Computed values

| Formula | Space group | Method | Remark | Alloy formation enthalpy from the Fd-3m parent compounds NbCr2 and NbMo2 [meV per atom] |
|---|---|---|---|---|
| NbCrMo | Imma, #74 | optB88-vdW | doubtful: it includes the strain energy of another functional's geometry | 24.99 |